[LDA on r²SCAN+rVV10 geometries] 5-cation-layer unsupported (110) slab of polar Pmn2_1 HfO2, indexed with a = 3.4 Å, b = 5.1 Å, c = 3.8 Å, slab cell relaxed in plane, per-area values normalized to the as-cut area, no adsorbates (remark: not checked against measurements): bulk energy of the parent phase with respect to monoclinic P21/c bulk = 101.0 meV per cation